AgCuZnSiSe4 in I-4 was studied in DFT-PBEsol, where its mean atomic volume equals 22.1 Å³ per atom.
Mn2FeGe in F-43m was studied in DFT (r2SCAN), where its mean atomic volume equals 12.6 Å³ per atom.